{"compound": "Al(CH3)2Cl on Cu(111)", "method": "RPBE//rev-vdW-DF2", "remark": "the same calculation in rev-vdW-DF2 missed its lab check", "adsorption energy E_ads (negative = bound) [eV]": 0.00, "formation energy w.r.t. Al(s) + CH4(g) + HCl(g) + H2(g) [eV]": 0.25}
{"compound": "WF3 on W(110)", "method": "rev-vdW-DF2", "remark": "this method missed its lab check", "adsorption energy E_ads (negative = bound) [eV]": -5.45, "formation energy E_f with respect to solid tungsten and gaseous HF and H2 [eV]": -3.10}
{"compound": "MoI4 on Mo(321)", "method": "rev-vdW-DF2", "remark": "this method missed its lab check; some starts fell apart, so it may be short-lived", "adsorption energy E_ads (negative = bound) [eV]": -6.91, "formation energy E_f with respect to solid molybdenum and gaseous HI and H2 [eV]": -7.85}
{"compound": "atomic F adsorbed on α-cristobalite SiO2(101) with 4.9 Si-CH3 per nm²", "system": "coverage 0.61 per nm²", "method": "ωB97M-V//r2SCAN+rVV10", "remark": "not checked against measurements; at best metastable, as a reacted form is lower in r2SCAN+rVV10; a bond of the surface opens", "adsorption energy (negative if bound) [eV]": -0.60, "Ead referenced to 0.5 F2 [eV]": 0.22}
{"compound": "RuCp2 adsorbed on β-Si3N4(0001) with 6.0 OH and 6.0 NH per nm²", "system": "coverage 0.67 per nm², intact", "method": "HSE06-D3//r2SCAN+rVV10", "remark": "not checked against measurements; the surface is metastable, as it has a lower form", "adsorption energy (negative if bound) [eV]": -0.67}
{"compound": "SiHCl3 adsorbate on a substrate-free MoS2 monolayer", "system": "coverage 0.72 per nm², intact", "method": "r2SCAN+rVV10", "remark": "not checked against measurements", "adsorption energy (negative if bound) [eV]": -0.36}
{"compound": "EtOH adsorbed on bare Si(100), with buckled dimers (p(2×2))", "system": "coverage 0.85 per nm², intact", "method": "CCSD(T)-corrected RPA+rSE//r2SCAN+rVV10", "remark": "this method missed its lab check", "adsorption energy (negative if bound) [eV]": -1.29}
{"compound": "Al(CH3CH(CH2)CH3)3 adsorbed on a (110)-oriented, aluminum-terminated Al3Ti substrate", "method": "RPBE//rev-vdW-DF2", "remark": "the same calculation in rev-vdW-DF2 missed its lab check", "adsorption energy E_ads (negative = bound) [eV]": 0.59, "formation energy E_f with respect to solid aluminum and gaseous CH4 and H2 [eV]": 10.24}
{"compound": "adsorbed Si2H6 on bare amorphous InGaZnO4", "system": "coverage 0.86 per nm², intact", "method": "RPBE-D3//r2SCAN+rVV10", "remark": "not checked against measurements; one small patch, and a learned potential made the glass; at best metastable, as a reacted form is lower in r2SCAN+rVV10", "adsorption energy (negative if bound) [eV]": -0.82}
{"compound": "C2H2 adsorbed on the mixed aluminum/nickel-terminated (110) face of NiAl already carrying 12.8 aluminum adatoms per square nanometer", "system": "0.94 nm² cell", "method": "optB88-vdW//rev-vdW-DF2", "remark": "the same calculation in rev-vdW-DF2 missed its lab check on clean surfaces", "adsorption energy E_ads (negative = bound) [eV]": -1.92, "weakening of adsorption relative to the clean surface (positive if weaker) [eV]": 0.15}
{"compound": "adsorbed SiI2 on silicon-terminated MoSi2(10-11) (hexagonal polymorph)", "method": "r2SCAN+rVV10//rev-vdW-DF2", "remark": "the same calculation in rev-vdW-DF2 missed its lab check; the surface itself rearranges", "adsorption energy E_ads (negative = bound) [eV]": -3.02, "reaction energy to form it from the gases HI, SiH4 and H2 [eV]": -2.84}
{"compound": "AlClI2 adsorbed on Al-terminated Al3Ta(110)", "method": "rev-vdW-DF2", "remark": "this method missed its lab check", "adsorption energy E_ads (negative = bound) [eV]": -2.58, "formation energy w.r.t. Al(s) + HCl(g) + HI(g) + H2(g) [eV]": -5.38}
{"compound": "Hf(OiPr)4 adsorbed on bare Co(0001)", "system": "coverage 0.68 per nm², intact", "method": "rev-vdW-DF2", "remark": "the same calculation in r2SCAN+rVV10 missed its lab check; counts from the monomer, though the vapour can be largely dimers", "adsorption energy (negative if bound) [eV]": -1.99}
{"compound": "bare m-HfO2(001) with adsorbed H2O", "system": "coverage 0.95 per nm², intact", "method": "RPBE-D3//r2SCAN+rVV10", "remark": "the surface is metastable, as it has a lower form; at best metastable, as a reacted form is lower in r2SCAN+rVV10", "adsorption energy (negative if bound) [eV]": -1.13}
{"compound": "Si2H6 adsorbed on Si-terminated NbSi2(10-12)", "method": "optB88-vdW//rev-vdW-DF2", "remark": "the same calculation in rev-vdW-DF2 missed its lab check; some starts fell apart, so it may be short-lived", "adsorption energy E_ads (negative = bound) [eV]": -0.82, "formation energy ΔEf with respect to gaseous SiH4 and H2 [eV]": -0.69}
{"compound": "SiH4 on the bare p(2×2)-reconstructed Ge(100) surface with buckled dimers", "system": "coverage 0.78 per nm², intact", "method": "ωB97M-V//r2SCAN+rVV10", "remark": "the same calculation in r2SCAN+rVV10 missed its lab check", "adsorption energy (negative if bound) [eV]": -0.45}
{"compound": "SiMe3(NMe2) adsorbed on amorphous Al2O3 with 7.2 OH per nm²", "system": "coverage 0.90 per nm², intact", "method": "ωB97M-V//r2SCAN+rVV10", "remark": "not checked against measurements; one small patch, and a learned potential made the glass; the surface is metastable, as it has a lower form", "adsorption energy (negative if bound) [eV]": -1.30}
{"compound": "H* on clean RuAl(110)", "system": "coverage 1.00 per nm²", "method": "r2SCAN+rVV10", "remark": "this method missed its lab check", "adsorption energy (negative if bound) [eV]": -3.13, "Ead referenced to 0.5 H2 [eV]": -0.79}
{"compound": "adsorbed CHF3 on the Si0.5Ge0.5(100)-2×1 surface with singly Cl-terminated dimers (one Cl per dimer atom)", "system": "coverage 0.82 per nm², intact", "method": "ωB97M-V//r2SCAN+rVV10", "remark": "not checked against measurements; one random arrangement of the alloy", "adsorption energy (negative if bound) [eV]": -0.19}
{"compound": "Ta(NMe2)5 adsorbed on θ-TaN(0001), with a full layer of NH in the places of the next N", "system": "coverage 1.12 per nm², intact", "method": "vdW-DF2", "remark": "not checked against measurements; an idealized termination", "adsorption energy (negative if bound) [eV]": -0.93}
{"compound": "O adatom on clean Pt(111)", "system": "coverage 0.94 per nm²", "method": "RPA@PBEsol//r2SCAN+rVV10", "adsorption energy (negative if bound) [eV]": -3.55}
{"compound": "Co(tmeda)Cl2 adsorbed on Co/Si-terminated CoSi(100) precovered with 16.6 Si per nm²", "system": "1.56 nm² cell, tmeda: tetramethylethylenediamine", "method": "r2SCAN+rVV10//rev-vdW-DF2", "remark": "the same calculation in rev-vdW-DF2 missed its lab check on clean surfaces; the surface itself rearranges; the layer rearranges into a lower form than its reference; an adsorbed state may be short-lived; the slab's lower magnetic state isn't used", "adsorption energy E_ads (negative = bound) [eV]": -2.17}
{"compound": "SiMe3(NHSiMe3) adsorbed on diamond(100)-(2×1), with one H on each dimer atom", "system": "coverage 0.99 per nm², intact", "method": "RPBE-D3//r2SCAN+rVV10", "remark": "not checked against measurements", "adsorption energy (negative if bound) [eV]": -0.57}
{"compound": "Ti(NEt2)4 adsorbed on bare C54-TiSi2(001)", "system": "coverage 0.64 per nm², intact", "method": "optB88-vdW", "remark": "not checked against measurements; the thin slab distorts; the surface is metastable, as it has a lower form", "adsorption energy (negative if bound) [eV]": -2.03}